Relaxed structures from a DFT study of Ta substituting for Sc at the Σ3 (112)[1-10] symmetric tilt grain boundary in L12 Al3Sc

They can include metastable forms and reference structures, such as a clean host or a free molecule. Learned potentials proposed many of the starting structures, and made any amorphous part.

A periodic cell (Al180Sc59Ta), relaxed in r2SCAN with the first 40 atoms held:
240
Lattice="11.5587 7.0782 0 -11.5587 7.0782 0 0 0 25.6101" pbc="T T T"
Sc 0 2.244 0.125
Sc 0 9.322 0.125
Al -7.167 4.613 0.354
Al -4.392 4.613 0.354
Al 4.392 4.613 0.354
Al 7.167 4.613 0.354
Al -1.486 4.699 0.416
Al 1.485 4.699 0.416
Al -1.486 11.777 0.416
Al 1.485 11.777 0.416
Sc -2.957 2.21 0.86
Sc 2.957 2.21 0.86
Al -5.78 9.195 0.866
Al 5.779 9.195 0.866
Sc -2.957 9.288 0.86
Sc 2.957 9.288 0.86
Al -10.169 7.025 1.826
Al -1.39 7.025 1.826
Al 1.39 7.025 1.826
Al 10.169 7.025 1.826
Al -7.186 6.944 1.862
Al -4.374 6.944 1.862
Al 4.373 6.943 1.862
Al 7.185 6.943 1.862
Al -5.78 4.835 23.697
Sc -2.883 4.805 23.654
Sc 2.883 4.805 23.654
Al 5.779 4.835 23.697
Sc -2.883 11.883 23.654
Sc 2.883 11.883 23.654
Al 0 4.733 23.753
Al 0 11.811 23.753
Al -9.997 7.127 24.718
Al -1.562 7.127 24.718
Al 1.562 7.127 24.718
Al 9.997 7.127 24.718
Al -7.208 7.172 24.718
Al -4.351 7.172 24.718
Al 4.351 7.172 24.718
Al 7.208 7.172 24.718
Al -2.9 4.566 2.748
Al 2.901 4.567 2.747
Al -2.9 11.646 2.746
Al 2.901 11.643 2.747
Sc -5.779 4.559 2.78
Sc 0.001 4.613 2.781
Sc 5.779 4.559 2.779
Sc 0.001 11.691 2.78
Al -1.423 2.214 3.413
Al 1.424 2.216 3.416
Al -1.422 9.294 3.414
Al 1.422 9.294 3.415
Al -7.222 9.273 3.475
Al -4.336 9.275 3.476
Al 4.336 9.273 3.475
Al 7.224 9.274 3.476
Sc -8.676 6.955 4.362
Al -5.779 6.955 4.359
Sc -2.883 6.959 4.361
Al 0.001 6.977 4.356
Sc 2.886 6.956 4.361
Al 5.78 6.954 4.359
Sc 8.675 6.959 4.361
Al -0.001 14.053 4.356
Al -7.224 4.6 5.234
Al -4.331 4.602 5.234
Al -1.444 4.612 5.231
Al 1.445 4.611 5.228
Al 4.336 4.599 5.234
Al 7.229 4.603 5.231
Al -1.445 11.692 5.226
Al 1.443 11.687 5.228
Al -2.88 2.244 5.992
Sc 0.001 2.245 5.982
Al 2.885 2.243 5.99
Sc -5.771 9.305 6.012
Al -2.88 9.316 5.996
Sc -0.008 9.325 5.99
Al 2.879 9.321 5.992
Sc 5.779 9.302 6.004
Al -7.23 6.942 6.865
Al -4.32 6.944 6.864
Al 4.329 6.939 6.869
Al 7.235 6.939 6.867
Al -10.121 6.952 6.878
Al -1.443 6.956 6.873
Al 1.44 6.954 6.874
Al 10.118 6.953 6.877
Al -5.78 4.575 7.758
Sc -2.894 4.605 7.785
Al 0.001 4.602 7.754
Sc 2.895 4.594 7.77
Al 5.78 4.574 7.761
Sc -2.891 11.673 7.772
Al -0.001 11.677 7.761
Sc 2.893 11.673 7.772
Al -1.431 2.225 8.48
Al 1.433 2.227 8.486
Al -7.221 9.286 8.474
Al -4.316 9.291 8.486
Al -1.443 9.31 8.492
Al 1.425 9.312 8.483
Al 4.328 9.279 8.475
Al 7.231 9.278 8.473
Sc -5.772 6.935 9.339
Sc 5.789 6.919 9.348
Al -8.655 6.939 9.388
Al 2.905 6.94 9.386
Al 8.656 6.923 9.411
Al -2.902 6.955 9.396
Sc -0.002 6.965 9.409
Sc -0.011 14.026 9.422
Al -1.509 4.691 10.399
Al 1.498 4.682 10.384
Al -1.531 11.723 10.428
Al 1.488 11.758 10.387
Al -7.194 4.648 10.49
Al 4.373 4.647 10.5
Al 7.231 4.611 10.544
Al -4.348 4.667 10.539
Sc -2.882 2.257 10.848
Sc 2.9 2.261 10.846
Ta -2.888 9.315 10.809
Sc 2.872 9.342 10.846
Al 0.004 2.335 10.944
Al -5.752 9.3 10.879
Al 5.778 9.306 10.888
Al -0.03 9.407 10.939
Al -9.993 7.032 11.913
Al -7.181 6.985 11.917
Al -4.321 7.013 11.907
Al -1.58 7.043 11.903
Al 1.552 7.034 11.914
Al 4.349 6.984 11.914
Al 7.212 6.971 11.921
Al 9.997 7.017 11.922
Sc -0.004 4.848 12.932
Sc 0.019 11.928 12.959
Al -7.147 9.553 13.141
Al -4.352 9.555 13.114
Al -1.478 2.381 13.213
Al 1.489 2.389 13.212
Al -1.527 9.475 13.177
Al 1.476 9.456 13.205
Al 4.393 9.543 13.152
Al 7.164 9.545 13.153
Sc -2.96 4.876 13.643
Al 5.787 4.969 13.644
Sc 2.955 4.87 13.663
Al -5.779 4.957 13.668
Sc 2.962 11.947 13.659
Sc -2.952 11.954 13.668
Al -10.163 7.139 14.627
Al -1.391 7.14 14.618
Al 1.392 7.138 14.631
Al 10.176 7.141 14.634
Al -7.184 7.22 14.662
Al -4.37 7.214 14.65
Al 4.376 7.217 14.658
Al 7.191 7.221 14.666
Al -2.899 2.52 15.54
Al 2.91 2.511 15.543
Al -2.901 9.595 15.53
Al 2.893 9.589 15.542
Sc 0.006 2.472 15.579
Sc -5.762 9.605 15.552
Sc -0.015 9.552 15.552
Sc 5.777 9.597 15.579
Al -1.417 4.871 16.199
Al 1.428 4.865 16.212
Al -1.425 11.946 16.218
Al 1.419 11.942 16.206
Al -7.223 4.883 16.269
Al -4.335 4.886 16.264
Al 4.341 4.878 16.271
Al 7.227 4.886 16.273
Al -5.777 7.206 17.148
Al 0 7.186 17.145
Al 0.002 0.104 17.153
Sc -8.674 7.196 17.158
Sc -2.884 7.201 17.157
Sc 2.887 7.195 17.157
Al 5.782 7.202 17.157
Sc 8.676 7.205 17.159
Al -1.442 2.467 18.024
Al 1.447 2.465 18.024
Al -1.442 9.545 18.015
Al 1.441 9.542 18.015
Al -7.221 9.552 18.021
Al -4.336 9.554 18.022
Al 4.332 9.553 18.026
Al 7.224 9.554 18.031
Al -2.881 4.834 18.787
Sc 0.001 4.83 18.774
Al 2.882 4.83 18.786
Sc 5.781 4.849 18.801
Sc -5.779 4.85 18.797
Al -2.88 11.912 18.79
Sc 0.001 11.906 18.779
Al 2.881 11.91 18.787
Al -10.118 7.196 19.671
Al -7.229 7.21 19.659
Al -4.326 7.21 19.658
Al -1.44 7.197 19.667
Al 1.438 7.197 19.668
Al 4.327 7.208 19.661
Al 7.233 7.21 19.662
Al 10.12 7.198 19.672
Al 0 9.543 20.548
Sc -2.893 2.476 20.567
Al 0.001 2.466 20.551
Sc 2.894 2.474 20.566
Al -5.779 9.57 20.55
Sc -2.894 9.553 20.561
Sc 2.894 9.553 20.564
Al 5.78 9.572 20.553
Al -1.432 4.84 21.281
Al 1.432 4.84 21.281
Al -7.229 4.863 21.275
Al -4.328 4.865 21.273
Al 4.33 4.862 21.275
Al 7.231 4.863 21.274
Al -1.433 11.916 21.282
Al 1.432 11.917 21.281
Sc -5.778 7.212 22.138
Sc 5.78 7.211 22.139
Sc 0.001 0.101 22.21
Al -8.655 7.205 22.188
Al -2.903 7.206 22.186
Sc 0 7.18 22.207
Al 2.902 7.205 22.188
Al 8.656 7.205 22.188
Al -1.494 2.385 23.178
Al 1.493 2.385 23.178
Al -1.495 9.463 23.176
Al 1.493 9.463 23.177
Al -7.2 9.495 23.288
Al -4.359 9.497 23.285
Al 4.359 9.495 23.287
Al 7.198 9.496 23.286

A periodic cell (Al180Sc59Ta), relaxed in r2SCAN with the first 40 atoms held:
240
Lattice="11.5587 7.0782 0 -11.5587 7.0782 0 0 0 25.6101" pbc="T T T"
Sc 0 2.244 0.125
Sc 0 9.322 0.125
Al -7.167 4.613 0.354
Al -4.392 4.613 0.354
Al 4.392 4.613 0.354
Al 7.167 4.613 0.354
Al -1.486 4.699 0.416
Al 1.485 4.699 0.416
Al -1.486 11.777 0.416
Al 1.485 11.777 0.416
Sc -2.957 2.21 0.86
Sc 2.957 2.21 0.86
Al -5.78 9.195 0.866
Al 5.779 9.195 0.866
Sc -2.957 9.288 0.86
Sc 2.957 9.288 0.86
Al -10.169 7.025 1.826
Al -1.39 7.025 1.826
Al 1.39 7.025 1.826
Al 10.169 7.025 1.826
Al -7.186 6.944 1.862
Al -4.374 6.944 1.862
Al 4.373 6.943 1.862
Al 7.185 6.943 1.862
Al -5.78 4.835 23.697
Sc -2.883 4.805 23.654
Sc 2.883 4.805 23.654
Al 5.779 4.835 23.697
Sc -2.883 11.883 23.654
Sc 2.883 11.883 23.654
Al 0 4.733 23.753
Al 0 11.811 23.753
Al -9.997 7.127 24.718
Al -1.562 7.127 24.718
Al 1.562 7.127 24.718
Al 9.997 7.127 24.718
Al -7.208 7.172 24.718
Al -4.351 7.172 24.718
Al 4.351 7.172 24.718
Al 7.208 7.172 24.718
Al -2.899 4.572 2.747
Al 2.902 4.572 2.746
Al -2.899 11.651 2.748
Al 2.902 11.651 2.747
Sc -5.778 4.564 2.78
Sc 0.002 4.617 2.781
Sc 5.78 4.564 2.781
Sc 0.002 11.695 2.782
Al -1.421 2.221 3.413
Al 1.423 2.222 3.414
Al -1.422 9.299 3.411
Al 1.424 9.301 3.413
Al -7.222 9.28 3.474
Al -4.334 9.281 3.475
Al 4.337 9.28 3.474
Al 7.225 9.281 3.475
Sc -8.674 6.968 4.362
Al -5.779 6.964 4.359
Sc -2.883 6.968 4.361
Al 0.002 6.985 4.353
Sc 2.886 6.967 4.36
Al 5.781 6.964 4.359
Sc 8.677 6.969 4.363
Al 0.002 14.063 4.356
Al -7.223 4.613 5.234
Al -4.33 4.613 5.231
Al -1.441 4.624 5.226
Al 1.446 4.623 5.226
Al 4.336 4.614 5.233
Al 7.228 4.614 5.233
Al -1.443 11.703 5.228
Al 1.447 11.702 5.228
Al -2.878 2.255 5.994
Sc 0.001 2.26 5.988
Al 2.883 2.256 5.996
Sc -5.779 9.318 6.006
Al -2.88 9.335 5.992
Sc 0.001 9.339 5.98
Al 2.885 9.336 5.993
Sc 5.783 9.318 6.006
Al -10.117 6.97 6.877
Al -7.232 6.958 6.868
Al -4.328 6.957 6.864
Al -1.437 6.972 6.872
Al 1.442 6.971 6.872
Al 4.331 6.957 6.864
Al 7.235 6.958 6.868
Al 10.122 6.971 6.878
Al -5.776 4.594 7.76
Sc -2.889 4.614 7.765
Al 0.003 4.624 7.753
Sc 2.895 4.614 7.765
Al 5.781 4.594 7.759
Sc -2.89 11.694 7.774
Al 0.003 11.7 7.756
Sc 2.896 11.693 7.774
Al -1.432 2.251 8.494
Al 1.437 2.251 8.495
Al -7.234 9.304 8.488
Al -4.33 9.303 8.48
Al -1.432 9.326 8.482
Al 1.437 9.328 8.483
Al 4.334 9.302 8.478
Al 7.237 9.305 8.489
Sc -5.778 6.953 9.343
Sc 5.782 6.953 9.343
Al -8.655 6.965 9.4
Al -2.902 6.959 9.387
Sc 0.002 6.99 9.407
Al 2.907 6.958 9.387
Al 8.659 6.965 9.4
Sc 0.002 14.063 9.41
Al -1.486 4.704 10.37
Al 1.492 4.704 10.368
Al -1.494 11.78 10.39
Al 1.5 11.779 10.389
Al -7.19 4.665 10.493
Al -4.349 4.666 10.486
Al 4.356 4.665 10.484
Al 7.197 4.666 10.492
Sc -2.863 2.287 10.883
Sc 2.868 2.286 10.885
Al -5.786 9.327 10.902
Al 5.791 9.327 10.902
Sc -2.886 9.357 10.853
Sc 2.891 9.356 10.854
Al 0.002 2.356 10.96
Al 0.002 9.431 10.953
Al -10.002 7.031 11.926
Al -7.209 6.99 11.921
Al -4.354 6.985 11.918
Al -1.556 7.033 11.91
Al 1.561 7.035 11.91
Al 4.358 6.985 11.92
Al 7.213 6.988 11.919
Al 10.007 7.03 11.926
Sc 0.004 4.835 12.932
Sc 0.004 11.911 12.949
Al -7.173 9.524 13.181
Al -4.391 9.542 13.169
Al -1.486 9.452 13.224
Al 1.493 9.453 13.226
Al 4.395 9.542 13.169
Al 7.179 9.524 13.181
Al -1.429 2.379 13.261
Al 1.435 2.379 13.262
Sc -2.965 4.866 13.646
Sc 2.969 4.865 13.649
Al -5.782 4.949 13.669
Al 5.785 4.948 13.671
Sc -2.953 11.947 13.669
Sc 2.956 11.946 13.67
Al -10.181 7.134 14.643
Al -1.382 7.117 14.622
Al 1.387 7.114 14.623
Al 10.186 7.134 14.643
Al -7.192 7.205 14.669
Al -4.373 7.205 14.664
Al 4.378 7.206 14.665
Al 7.197 7.205 14.668
Ta 0 2.406 15.63
Al -2.867 2.491 15.555
Al 2.869 2.49 15.556
Sc 0.002 9.522 15.586
Sc -5.791 9.583 15.59
Al -2.902 9.576 15.552
Al 2.905 9.575 15.554
Sc 5.794 9.582 15.589
Al -1.39 4.807 16.171
Al 1.39 4.807 16.168
Al -1.412 11.926 16.207
Al 1.415 11.928 16.206
Al -7.223 4.864 16.278
Al -4.324 4.862 16.271
Al 4.325 4.86 16.273
Al 7.225 4.865 16.277
Al 0 7.149 17.138
Al 0 0.099 17.154
Sc -8.679 7.179 17.164
Al -5.778 7.185 17.16
Sc -2.874 7.166 17.15
Sc 2.875 7.164 17.152
Al 5.78 7.185 17.16
Sc 8.68 7.18 17.162
Al -1.435 2.448 18.014
Al 1.434 2.447 18.016
Al -7.236 9.54 18.031
Al -4.333 9.534 18.031
Al -1.445 9.524 18.027
Al 1.445 9.522 18.028
Al 4.332 9.534 18.029
Al 7.235 9.54 18.032
Sc -5.775 4.833 18.801
Al -2.88 4.809 18.781
Sc 0.001 4.808 18.772
Al 2.879 4.81 18.782
Sc 5.775 4.833 18.8
Al -2.883 11.892 18.789
Sc 0.001 11.901 18.771
Al 2.883 11.893 18.791
Al -10.123 7.186 19.675
Al -7.232 7.197 19.663
Al -4.325 7.196 19.658
Al -1.437 7.18 19.668
Al 1.436 7.18 19.669
Al 4.325 7.196 19.658
Al 7.231 7.198 19.661
Al 10.124 7.188 19.674
Al 0 2.45 20.545
Sc -2.888 2.465 20.559
Sc 2.887 2.465 20.56
Sc -2.894 9.541 20.565
Al 0 9.533 20.55
Sc 2.893 9.541 20.565
Al -5.782 9.561 20.554
Al 5.781 9.56 20.554
Al -1.43 4.828 21.282
Al 1.429 4.829 21.282
Al -7.228 4.853 21.276
Al -4.327 4.852 21.273
Al 4.327 4.853 21.274
Al 7.229 4.854 21.274
Al -1.431 11.908 21.281
Al 1.431 11.909 21.281
Sc -5.777 7.204 22.138
Sc 5.778 7.204 22.137
Sc 0 0.096 22.209
Al -8.655 7.202 22.189
Al -2.902 7.199 22.185
Sc 0 7.172 22.208
Al 2.901 7.199 22.186
Al 8.655 7.202 22.188
Al -1.497 2.382 23.178
Al 1.495 2.382 23.178
Al -1.494 9.46 23.175
Al 1.493 9.459 23.177
Al -7.199 9.494 23.288
Al -4.36 9.495 23.281
Al 4.359 9.493 23.282
Al 7.197 9.495 23.285

A periodic cell (Al180Sc59Ta), relaxed in r2SCAN with the first 40 atoms held:
240
Lattice="11.5587 7.0782 0 -11.5587 7.0782 0 0 0 25.6101" pbc="T T T"
Sc 0 2.244 0.125
Sc 0 9.322 0.125
Al -7.167 4.613 0.354
Al -4.392 4.613 0.354
Al 4.392 4.613 0.354
Al 7.167 4.613 0.354
Al -1.486 4.699 0.416
Al 1.485 4.699 0.416
Al -1.486 11.777 0.416
Al 1.485 11.777 0.416
Sc -2.957 2.21 0.86
Sc 2.957 2.21 0.86
Al -5.78 9.195 0.866
Al 5.779 9.195 0.866
Sc -2.957 9.288 0.86
Sc 2.957 9.288 0.86
Al -10.169 7.025 1.826
Al -1.39 7.025 1.826
Al 1.39 7.025 1.826
Al 10.169 7.025 1.826
Al -7.186 6.944 1.862
Al -4.374 6.944 1.862
Al 4.373 6.943 1.862
Al 7.185 6.943 1.862
Al -5.78 4.835 23.697
Sc -2.883 4.805 23.654
Sc 2.883 4.805 23.654
Al 5.779 4.835 23.697
Sc -2.883 11.883 23.654
Sc 2.883 11.883 23.654
Al 0 4.733 23.753
Al 0 11.811 23.753
Al -9.997 7.127 24.718
Al -1.562 7.127 24.718
Al 1.562 7.127 24.718
Al 9.997 7.127 24.718
Al -7.208 7.172 24.718
Al -4.351 7.172 24.718
Al 4.351 7.172 24.718
Al 7.208 7.172 24.718
Al -2.9 4.571 2.747
Al 2.901 4.574 2.747
Al 2.902 11.648 2.746
Al -2.899 11.652 2.748
Sc -5.779 4.562 2.779
Sc 0 4.615 2.781
Sc 5.78 4.563 2.783
Sc 0.002 11.692 2.781
Al -1.425 2.217 3.411
Al 1.422 2.22 3.412
Al -1.422 9.297 3.412
Al 1.425 9.295 3.413
Al -7.222 9.278 3.474
Al -4.336 9.279 3.475
Al 4.338 9.276 3.471
Al 7.222 9.277 3.473
Sc -8.675 6.965 4.359
Al -5.779 6.96 4.357
Sc -2.883 6.966 4.36
Al 0.004 6.981 4.353
Sc 2.892 6.964 4.37
Al 5.78 6.956 4.361
Sc 8.669 6.965 4.37
Al -0.002 14.059 4.353
Al -7.222 4.61 5.231
Al -4.333 4.61 5.23
Al -1.444 4.621 5.228
Al 1.445 4.62 5.225
Al 4.341 4.617 5.237
Al 7.222 4.616 5.235
Al -1.443 11.698 5.226
Al 1.446 11.698 5.227
Al -2.883 2.248 5.996
Sc -0.005 2.254 5.98
Al 2.883 2.254 5.991
Sc -5.778 9.324 6.008
Al -2.88 9.331 5.99
Sc 0.006 9.332 5.979
Al 2.886 9.327 5.996
Sc 5.78 9.314 5.995
Al 4.346 6.948 6.88
Al 7.216 6.949 6.879
Al -10.117 6.964 6.872
Al -7.231 6.952 6.862
Al -4.325 6.951 6.862
Al -1.439 6.965 6.872
Al 1.45 6.967 6.874
Al 10.113 6.968 6.873
Al 0 4.616 7.749
Al 0.002 11.694 7.748
Al -5.778 4.585 7.764
Sc -2.896 4.599 7.769
Sc 2.892 4.607 7.762
Al 5.78 4.616 7.785
Sc -2.89 11.686 7.763
Sc 2.899 11.677 7.77
Al -1.436 2.234 8.473
Al 1.437 2.239 8.477
Al -7.225 9.298 8.469
Al -4.332 9.298 8.471
Al -1.433 9.316 8.475
Al 1.44 9.313 8.474
Al 4.342 9.278 8.47
Al 7.218 9.278 8.472
Sc -5.778 6.949 9.339
Ta 5.781 6.953 9.308
Al -8.654 6.954 9.382
Al -2.9 6.954 9.382
Sc 0.013 6.976 9.405
Al 2.937 6.951 9.383
Al 8.625 6.95 9.384
Sc -0.01 14.055 9.405
Al -1.499 4.696 10.377
Al 1.507 4.704 10.382
Al -1.502 11.782 10.383
Al 1.504 11.775 10.378
Al -7.186 4.646 10.479
Al -4.367 4.646 10.479
Al 4.382 4.692 10.459
Al 7.183 4.692 10.458
Sc -2.881 2.27 10.842
Sc 2.897 2.287 10.842
Sc 2.886 9.347 10.843
Sc -2.892 9.365 10.841
Al 0.005 2.344 10.941
Al -5.777 9.343 10.882
Al 5.781 9.274 10.877
Al -0.001 9.422 10.941
Al -9.989 7.034 11.907
Al -7.201 6.98 11.91
Al -4.354 6.979 11.909
Al -1.567 7.032 11.906
Al 1.584 7.028 11.907
Al 4.36 6.989 11.881
Al 7.202 6.988 11.878
Al 9.981 7.026 11.907
Sc 0.004 4.835 12.921
Sc 0.002 11.914 12.921
Al -1.479 2.378 13.212
Al 1.49 2.38 13.213
Al -7.161 9.529 13.158
Al -4.393 9.528 13.158
Al -1.484 9.458 13.211
Al 1.484 9.457 13.213
Al 4.397 9.521 13.151
Al 7.166 9.523 13.151
Sc 2.967 4.869 13.631
Al 5.781 4.964 13.638
Sc -2.964 11.948 13.632
Al -5.778 4.944 13.653
Sc -2.957 4.857 13.653
Sc 2.959 11.933 13.654
Al -10.172 7.126 14.621
Al -1.382 7.127 14.62
Al 1.4 7.13 14.623
Al 10.164 7.131 14.622
Al -7.185 7.205 14.655
Al -4.369 7.204 14.655
Al 4.382 7.209 14.662
Al 7.18 7.209 14.662
Al -2.899 2.499 15.541
Al 2.901 2.504 15.541
Al -2.9 9.584 15.54
Al 2.901 9.575 15.542
Sc 0 2.458 15.577
Sc 0.001 9.537 15.577
Sc -5.777 9.589 15.575
Sc 5.781 9.59 15.581
Al -1.42 4.853 16.207
Al 1.426 4.857 16.2
Al -1.424 11.934 16.201
Al 1.424 11.932 16.207
Al -7.224 4.869 16.268
Al -4.332 4.871 16.267
Al 4.336 4.876 16.262
Al 7.225 4.878 16.261
Al 0 0.093 17.15
Sc -8.675 7.185 17.154
Al -5.778 7.19 17.151
Sc -2.882 7.186 17.152
Al 0.001 7.171 17.15
Sc 2.885 7.187 17.163
Al 5.781 7.193 17.155
Sc 8.676 7.189 17.161
Al -1.443 2.456 18.022
Al 1.446 2.453 18.021
Al -7.225 9.541 18.025
Al -4.333 9.542 18.027
Al -1.445 9.533 18.02
Al 1.443 9.533 18.023
Al 4.331 9.543 18.029
Al 7.227 9.544 18.03
Sc -5.779 4.84 18.797
Al -2.88 4.823 18.789
Sc 0.003 4.819 18.775
Al 2.883 4.823 18.785
Sc 5.78 4.839 18.795
Al -2.883 11.9 18.786
Sc -0.001 11.898 18.775
Al 2.881 11.902 18.788
Al -10.12 7.188 19.669
Al -7.231 7.202 19.659
Al -4.326 7.202 19.659
Al -1.439 7.189 19.669
Al 1.439 7.187 19.672
Al 4.328 7.2 19.662
Al 7.232 7.201 19.661
Al 10.119 7.189 19.671
Al 0 2.46 20.55
Al 0 9.538 20.55
Sc -2.893 2.469 20.566
Sc 2.893 2.468 20.564
Sc -2.894 9.547 20.564
Sc 2.893 9.546 20.566
Al -5.779 9.565 20.551
Al 5.779 9.566 20.553
Al -1.432 4.834 21.281
Al 1.432 4.834 21.281
Al -7.229 4.859 21.275
Al -4.328 4.86 21.273
Al 4.331 4.858 21.275
Al 7.23 4.858 21.273
Al -1.432 11.912 21.281
Al 1.432 11.913 21.281
Sc -5.779 7.208 22.139
Sc 5.78 7.207 22.138
Sc 0 0.097 22.209
Al -8.656 7.202 22.187
Al -2.902 7.202 22.186
Sc 0 7.175 22.209
Al 2.903 7.202 22.189
Al 8.656 7.202 22.187
Al -1.494 2.384 23.176
Al 1.494 2.383 23.176
Al -1.495 9.461 23.176
Al 1.492 9.461 23.177
Al -7.2 9.495 23.284
Al -4.36 9.496 23.284
Al 4.358 9.494 23.285
Al 7.199 9.495 23.284
